{"formula": "Fe5GaCd2", "sg": "#123", "xc": "DFT (PBEsol)", "density of states within about 0.4 eV of the Fermi energy [states/eV per atom]": 0.880, "spin polarization near EF [%]": -48.82, "maximum spin magnetic moment on a single atom [μ_B]": 2.725}
{"formula": "NbHfPt2Se8", "sg": "#12", "case": "on the lattice of NbHfPt2S8", "xc": "r2SCAN+SOC", "density of states within about 0.4 eV of the Fermi energy [states/eV per atom]": 0.280}
{"formula": "NbRu3O8", "sg": "#12", "case": "+1% biaxial strain in the (001) plane", "xc": "r2SCAN meta-GGA", "density of states within about 0.4 eV of the Fermi energy [states/eV per atom]": 0.644, "strain energy Es [meV per atom]": 1.547, "average in-plane stress (tensile positive) [GPa]": 2.464}
{"formula": "TaNb6WC4", "sg": "#156", "case": "+1% biaxial strain in the (0001) plane", "xc": "HSE06 hybrid DFT", "density of states within about 0.4 eV of the Fermi energy [states/eV per atom]": 0.292, "strain energy Es [meV per atom]": 4.598, "average in-plane stress (tensile positive) [GPa]": 5.325}
{"formula": "NbW2AlC2", "sg": "#194", "xc": "HSE06 hybrid DFT", "remark": "doubtful: the average over energy may be far from the value at the Fermi level itself, and can even change the other way", "density of states within about 0.4 eV of the Fermi energy [states/eV per atom]": 0.402}
{"formula": "AlMoCo10", "sg": "#148", "xc": "DFT (PBEsol)", "density of states within about 0.4 eV of the Fermi energy [states/eV per atom]": 1.286, "spin polarization near EF [%]": -33.58, "maximum spin magnetic moment on a single atom [μ_B]": 1.341}
{"formula": "ordered SrNiSn0.5Si1.5", "sg": "#8", "case": "+1.5% uniaxial strain along [100], other dimensions held", "xc": "r2SCAN meta-GGA", "density of states within about 0.4 eV of the Fermi energy [states/eV per atom]": 0.428, "strain energy Es [meV per atom]": 1.646, "uniaxial stress (+ tensile, − compressive) [GPa]": 1.704}
{"formula": "MnNiZn6", "sg": "I4/mmm", "xc": "r2SCAN meta-GGA", "density of states within about 0.4 eV of the Fermi energy [states/eV per atom]": 0.336, "maximum spin magnetic moment on a single atom [μ_B]": 3.375}